Calculated properties

TiN(100) (clean surface), Mo(CO)6 adsorbed on a full inhibitor layer of pyridine (bound by pyridine → C5H4N* + ½ H2; 4.5 per nm²), less one molecule per cell,, 1.78 nm² cell
functional: transition-state theory on optB88-vdW//r2SCAN+rVV10
remark: not checked against measurements; its electronic state is in doubt; with estimated vibrations
Arrhenius activation energy of molecular desorption (250 °C): 0.55 eV
log10 of the rate constant of molecular desorption in s⁻¹ (150 °C): 9.8
log10 of the rate constant of molecular desorption in s⁻¹ (250 °C): 11.1
log10 of the rate constant of molecular desorption in s⁻¹ (350 °C): 11.9

wurtzite-phase ZnO(0001) hydroxylated to a coverage of 5.6 bridge-bonded OH per nm², reaction MoO2Cl2 → MoO2Cl* + Cl* at a full inhibitor layer of aniline (bound by aniline + OH* → C6H6N* + H2O; 4.9 per nm²), less one molecule per cell,, 1.44 nm² cell
functional: r2SCAN+rVV10
remark: not checked against measurements; the polar slab has an unscreened field; the top may be a constrained point on the way into the layer; the top of the way in, as none of the reaction's own was located
transition-state energy (relative to the separated reactants): -0.07 eV
shift of the transition-state energy by the inhibitor (inhibited less uninhibited surface, each at its best site): 3.35 eV

amorphous HfO2 with 6.7 F per nm², MoCl5 adsorbed, 1.19 nm² cell
functional: transition-state theory on HSE06-D3(BJ)//r2SCAN+rVV10
remark: not checked against measurements; one patch of a glass that a learned potential made; the slab has a lower form
Arrhenius activation energy of molecular desorption (250 °C): 1.77 eV
log10 of the rate constant of molecular desorption in s⁻¹ (150 °C): -3.2
log10 of the rate constant of molecular desorption in s⁻¹ (250 °C): 0.8
log10 of the rate constant of molecular desorption in s⁻¹ (350 °C): 3.6
log10 of the rate constant of molecular desorption in s⁻¹ (450 °C): 5.5

clean (111) facet of Cu, HfCl4 adsorbed on a full inhibitor layer of phenol (bound by phenol → C6H5O* + ½ H2; 4.7 per nm²), less one molecule per cell,, 1.48 nm² cell, gas at 10 Pa
functional: transition-state theory on r2SCAN+rVV10
remark: not checked against measurements; the inhibitors move aside, over an unknown barrier; with estimated vibrations
log10 of the equilibrium fractional coverage by the intact molecule, ignoring reactions (250 °C): -4.0

a-Al2O3 (7.2 OH/nm²), MoO2Cl2 adsorbed on a full inhibitor layer of butanoic acid (bound by nPrCOOH + OH* → C4H7O2* + H2O; 4.5 per nm²), less one molecule per cell,, 1.11 nm² cell
functional: HSE06-D3(BJ)//r2SCAN+rVV10
remark: not checked against measurements; one patch of a glass that a learned potential made; the reference layer relaxed to a lower form; the slab has a lower form
molecular adsorption energy (negative if bound): -1.30 eV

disordered RuO2 on Ru(0001) with an OH density of 3.8 nm⁻² (ruthenium native-oxide model), tris(acetylacetonato)ruthenium adsorbed, 1.57 nm² cell
functional: r2SCAN+rVV10
remark: one patch of a glass that a learned potential made
change in the cell's dipole moment on adsorption (positive if its positive end points outward): 1.28 e Å
change in work function on adsorption: -1.46 eV
zero-point correction to the adsorption energy: 0.06 eV
harmonic entropy of adsorption (250 °C, 1 bar): -258 J/(mol K)

bare Co(0001), bis(cyclopentadienyl)dimethylhafnium adsorbed, 0.84 nm² cell
functional: transition-state theory on r2SCAN+rVV10
Arrhenius activation energy of molecular desorption (250 °C): 1.29 eV
log10 of the prefactor of molecular desorption in s⁻¹ (250 °C): 18.6
log10 of the rate constant of molecular desorption in s⁻¹ (150 °C): 3.2
log10 of the rate constant of molecular desorption in s⁻¹ (250 °C): 6.1
log10 of the rate constant of molecular desorption in s⁻¹ (350 °C): 8.1
log10 of the rate constant of molecular desorption in s⁻¹ (450 °C): 9.5

amorphous SiO2 with 4.1 OH per nm², tetrakis(dimethylamido)molybdenum adsorbed on a full inhibitor layer of bis(dimethylamino)dimethylsilane (bound by SiMe2(NMe2)2 + H* → SiC4H12N* + C2H7N; 2.1 per nm²), less one molecule per cell,, 1.45 nm² cell
functional: transition-state theory on HSE06-D3(BJ)//r2SCAN+rVV10
remark: not checked against measurements; one patch of a glass that a learned potential made; the reference layer relaxed to a lower form; the slab has a lower form; with estimated vibrations
log10 of the rate constant of molecular desorption in s⁻¹ (150 °C): 10.0
log10 of the rate constant of molecular desorption in s⁻¹ (250 °C): 11.7
log10 of the rate constant of molecular desorption in s⁻¹ (350 °C): 12.8

bare W(110), reaction MoO2(acac)2 → MoO(acac)2* + O* (MoO2(acac)2 = bis(acetylacetonato)dioxomolybdenum) at a full inhibitor layer of acetylacetone (enol) (bound by Hacac → C5H7O2* + ½ H2; 2.7 per nm²), 1.48 nm² cell
functional: r2SCAN+rVV10
remark: not checked against measurements; from a constrained structure, not a true saddle; other bonds change too; the inhibitors move aside, over an unknown barrier; the top may be a constrained point on the way into the layer
transition-state energy (relative to the separated reactants): -0.06 eV
shift of the transition-state energy by the inhibitor (inhibited less uninhibited surface, each at its best site): 6.20 eV

clean (111) facet of Rh, bis(ethylcyclopentadienyl)ruthenium adsorbed on a full inhibitor layer of aniline (bound by aniline → C6H6N* + ½ H2; 3.0 per nm²), less one molecule per cell,, 0.99 nm² cell
functional: transition-state theory on r2SCAN+rVV10
remark: not checked against measurements; r2SCAN+rVV10's magnetism here may be an artefact; with estimated vibrations
Arrhenius activation energy of molecular desorption (250 °C): 1.06 eV
log10 of the prefactor of molecular desorption in s⁻¹ (250 °C): 18.2
log10 of the rate constant of molecular desorption in s⁻¹ (150 °C): 5.6
log10 of the rate constant of molecular desorption in s⁻¹ (250 °C): 8.0
log10 of the rate constant of molecular desorption in s⁻¹ (350 °C): 9.7

hydroxylated monoclinic ZrO2(-111), with 4.5 bridging OH per nm², carrying the product of O-H* + Ru(EtCp)(dmpd) → O-Ru(EtCp)* + Hdmpd, reaction Ru(EtCp)* + H2 → RuH* + EtCpH, 1.33 nm² cell, gas at 10 Pa
functional: transition-state theory on optB88-vdW//r2SCAN+rVV10
remark: not checked against measurements; a barrierless path may exist; from a constrained structure, not a true saddle; includes a rearrangement of the surface; with estimated vibrations
log10 of the net rate per site in s⁻¹, ignoring competing reactions (150 °C): -24.8
log10 of the net rate per site in s⁻¹, ignoring competing reactions (250 °C): -18.6
log10 of the net rate per site in s⁻¹, ignoring competing reactions (350 °C): -14.4
log10 of the net rate per site in s⁻¹, ignoring competing reactions (450 °C): -11.4

Ru(0001) precovered with one monolayer of H in threefold fcc hollows, reaction Hf(NMe2)4 → HfC8H24N4(H)* (in which its N bonds to the surface's H, with what it took from the surface in brackets; Hf(NMe2)4 = tetrakis(dimethylamido)hafnium), 1.01 nm² cell, gas at 10 Pa
functional: transition-state theory on rev-vdW-DF2//r2SCAN+rVV10
remark: this method missed its lab check on sticking probabilities; another reaction may be faster
Arrhenius activation energy of the reaction from the adsorbed state (250 °C): 0.54 eV
log10 of the rate constant of the reaction from the adsorbed state in s⁻¹ (250 °C): 8.7
log10 of the reverse rate constant in s⁻¹ (250 °C): 7.3
log10 of the forward rate per site in s⁻¹, ignoring the reverse reaction (250 °C): 0.5

clean (110) facet of Mo, reaction Mo(CO)6 → Mo(CO)5* + CO* at a full inhibitor layer of C6H6 (bound by C6H6 → C6H5* + ½ H2; 2.6 per nm²), 1.54 nm² cell, gas at 10 Pa
functional: transition-state theory on r2SCAN+rVV10
remark: not checked against measurements; from a constrained structure, not a true saddle; the inhibitors move aside, over an unknown barrier; the rate leaves out the wait in a deeper state, so may be far too fast; the top is only an upper limit; the top may be a constrained point on the way into the layer; with estimated vibrations
log10 of the prefactor of the reaction from the adsorbed state in s⁻¹ (250 °C): 9.4
log10 of the rate constant of the reaction from the adsorbed state in s⁻¹ (250 °C): 2.9

Ge(100)-(2×1), with one H on each dimer atom, reaction PH2(tBu) → PH2* + tBu* (PH2(tBu) = (tert-butyl)phosphine), 1.28 nm² cell
functional: r2SCAN+rVV10
length of the new P-Ge bond in the product: 2.34 Å
length of the new C-Ge bond in the product: 2.04 Å

GaN(0001) with 0.75 ML OH + 0.25 ML H2O on the surface Ga atoms, Mo(CO)6 adsorbed, 1.05 nm² cell
functional: ωB97M-V//r2SCAN+rVV10
remark: not checked against measurements; the polar slab has an unscreened field; the slab has a lower form
molecular adsorption energy (negative if bound): -0.43 eV

wurtzite CoO(0001) with 5.7 bridging OH per nm² (a model of cobalt's native oxide), reaction [C6H5N]H* + MoO2Cl2 → [C6H5N]MoOCl2(OH)* at a full inhibitor layer of aniline (bound by aniline + OH* → C6H6N* + H2O; 3.6 per nm²), 1.40 nm² cell, gas at 10 Pa
functional: transition-state theory on HSE06-D3(BJ)//r2SCAN+rVV10
remark: not checked against measurements; an unconfirmed saddle; its electronic state is in doubt; other bonds change too; the product can fall back, so it assumes a further step that takes 1 s; with estimated vibrations
log10 of the net rate per site in s⁻¹, ignoring competing reactions (250 °C): -10.1
log10 of the net rate per site in s⁻¹, ignoring competing reactions (400 °C): -4.9
log10 of the net rate per site in s⁻¹, ignoring competing reactions (550 °C): -4.0

dimerized (100) face of Si0.5Ge0.5 (2×1 reconstruction, every dimer atom singly H-terminated), reaction MoOCl4 → MoCl4* + O*, 1.22 nm² cell, gas at 10 Pa
functional: transition-state theory on rev-vdW-DF2//r2SCAN+rVV10
remark: this method missed its lab check on sticking probabilities; a higher saddle may lie on the way; an electron probably moves on adsorption; one random arrangement of the alloy; other bonds change too; with estimated vibrations
Arrhenius activation energy of the reaction from the adsorbed state (250 °C): 1.03 eV
log10 of the rate constant of the reaction from the adsorbed state in s⁻¹ (250 °C): 3.5
log10 of the forward rate per site in s⁻¹, ignoring the reverse reaction (250 °C): -1.9

amorphous Si3N4 with 4.3 NH2 and 4.3 NH per nm², reaction N-H* + Ru(EtCp)2 → N-Ru(EtCp)* + EtCpH (Ru(EtCp)2 = bis(ethylcyclopentadienyl)ruthenium) at a full inhibitor layer of phenol (bound by phenol → C6H5O* + H*; 1.7 per nm²), 1.16 nm² cell
functional: HSE06-D3(BJ)//r2SCAN+rVV10
remark: not checked against measurements; its edge-sharing tetrahedra may be unusually reactive; one patch of a glass that a learned potential made; the slab has a lower form
transition-state energy (relative to the separated reactants): 1.79 eV
activation barrier (from the adsorbed state): 3.00 eV
shift of the transition-state energy by the inhibitor (inhibited less uninhibited surface, each at its best site): 0.12 eV
reaction energy (from the separated reactants to the adsorbed products): 1.04 eV
reaction energy (from the separated reactants to the separated products): 1.81 eV

amorphous MoO3 with 4.1 OH per nm² (a model of molybdenum's native oxide), reaction [C2H3O2]* + MoCl5 → Cl* + [C2H3O2]MoCl4* at a full inhibitor layer of acetic acid (bound by AcOH + OH* → C2H3O2* + H2O; 4.1 per nm²), 1.46 nm² cell, gas at 10 Pa
functional: transition-state theory on r2SCAN+rVV10
remark: not checked against measurements; a structure isn't fully relaxed; from a constrained structure, not a true saddle; one patch of a glass that a learned potential made; the product can fall back, so it assumes a further step that takes 1 s; the reference layer relaxed to a lower form; with estimated vibrations
log10 of the net rate per site in s⁻¹, ignoring competing reactions (250 °C): -4.2
log10 of the net rate per site in s⁻¹, ignoring competing reactions (400 °C): -6.3
log10 of the net rate per site in s⁻¹, ignoring competing reactions (550 °C): -7.6

O-Ru(dmpd)*-decorated amorphous Ta2O5 (4.7 OH per nm²), made by O-H* + Ru(dmpd)2 → O-Ru(dmpd)* + Hdmpd, reaction Ru(dmpd)* + H2 → RuH* + Hdmpd, 1.27 nm² cell, gas at 10 Pa
functional: transition-state theory on optB88-vdW//r2SCAN+rVV10
remark: not checked against measurements; one patch of a glass that a learned potential made; the precursor's own reaction is doubtful; the reference surface relaxed to a lower form; the saddle covers only part of the step; the slab has a lower form
Arrhenius activation energy of the reaction from the adsorbed state (250 °C): 0.23 eV
log10 of the rate constant of the reaction from the adsorbed state in s⁻¹ (250 °C): 10.3
log10 of the reverse rate constant in s⁻¹ (250 °C): 12.8
log10 of the forward rate per site in s⁻¹, ignoring the reverse reaction (250 °C): 2.2